First-principles data

Within PBEsol, NaK2Br3 in I4/mmm is found to have a static permittivity of 9.9.
L12 CrPd3 was studied in r2SCAN+rVV10 (remark: not the ground state), where its volume equals 14.6 Å³ per atom.
Within LDA, Nb2PtCu in C2/m, #12 is found to have a density of states within about 0.4 eV of the Fermi level of 0.735 states/eV per atom.
ScSbSe in P4/nmm, #129 was studied in HSE06, where its bulk modulus equals 57 GPa.
Within r2SCAN, CdAs2 (cadmium diarsenide) in I4_122, #98 (uniaxial strain ε = -1.5% along [110]) is found to have an energy relative to the unstrained cell of 1.219 meV/atom and a uniaxial stress, positive in tension of -1.025 GPa.
TiPtAuLi in I-4m2 (on the lattice of TiPtAuCu) was studied in PET-MAD-S 1.6 (machine-learned potential), where its lowest optical phonon at the zone centre (negative if imaginary) equals 82.71 cm⁻¹.
Within optB88-vdW, HfSn2Te6 in P-3m1, #164 ((0001) biaxial strain, ε = +2%) is found to have a density of states within about 0.2 eV of the Fermi level of 0.487 states/eV per atom, an energy relative to the unstrained cell of 4.329 meV/atom and a mean in-plane stress, positive in tension of 0.901 GPa.
Na2TiWN4 in I-4 was studied in PBEsol, where its static permittivity equals 13.4.
HfW2O8 (hafnium tungstate) in P-3m1, #164 ((0001) biaxial strain, ε = -1.6%) was studied in r2SCAN+D3(BJ)-ATM+SOC, where its energy relative to the unstrained cell equals 3.263 meV/atom and its mean in-plane stress, positive in tension equals -2.014 GPa.
Within r2SCAN+rVV10, Rh2CuAl3 in Cmmm, #65 is found to have an energy of formation of -0.83 eV per atom.
Within vdW-DF2, KNaAsH in P3m1, #156 is found to have a calculated smallest direct gap of 0.784 eV.
Within MACE-MPA-0 (machine-learned potential), Sn4SSeTe2 in R3m is found to have an energy of formation of -0.35 eV per atom.
Within LDA, B1 scandium monoselenide ((001) biaxial strain, ε = +2%) is found to have a lowest optical phonon at the zone centre (negative if imaginary) of 223.9 cm⁻¹.
Within PET-MAD-S 1.6 (machine-learned potential), Rb2NaIrCl6 in I4/m, #87 is found to have a volume of 26.0 Å³ per atom.
Ca2HgO2Cl2 in C2/m, #12 was studied in MACE-MPA-0+D3(BJ) (machine-learned potential), where its energy of formation equals -2.28 eV per atom.
FrCsAt2 in P4/mmm, #123 was studied in r2SCAN+rVV10+SOC, where its calculated smallest direct gap equals 2.585 eV.